First-principles data

Crystal	Space group	Functional	Result
La2Ni2Pt5In	No. 127	r2SCAN	mean interband ε2 from 800 to 2500 nm 44
Y3Rh9Sn3Ge2	No. 189	r2SCAN	resistivity times mean free path along worst axis 87.1 ×10⁻¹⁶ Ω m²
Ba6Mg5In	No. 71	r2SCAN	resistivity times mean free path along worst axis 31.0 ×10⁻¹⁶ Ω m²
AcHBr2	No. 194	r2SCAN+rVV10	volume 27.7 Å³ per atom